Simulation summary

When SmBO3 [C2/c] is calculated with r2SCAN, the heat of formation is -3.31 eV/atom. We ran r2SCAN+rVV10 on K2 Se4 Zn3 [P-4m2, tetragonal] and found that its heat of formation is -0.95 eV/atom. We ran r2SCAN on Ti6ReOs4Bi [P4/nmm] and found that its heat of formation is -0.57 eV/atom. When Au2 Hg9 Pd6 Pt1 [Cmmm, orthorhombic] is calculated with r2SCAN, the heat of formation is -0.12 eV/atom. When As1 Ni2 P1 [P21/c, monoclinic] is calculated with r2SCAN, the heat of formation is -0.37 eV/atom. When quaternary Heusler MnCoRhSn is calculated with r2SCAN, the heat of formation is -0.37 eV/atom. We ran r2SCAN+U on MoO3 (molybdic oxide) [Pa-3, cubic] and found that its heat of formation is -1.89 eV/atom. In the lab, MoO3 (molybdite, Pnma) shows a formation enthalpy of -745.2 kJ/mol (298 K). When ZrSi2N4 [P-3m1] is calculated with r2SCAN, the heat of formation is -1.20 eV/atom.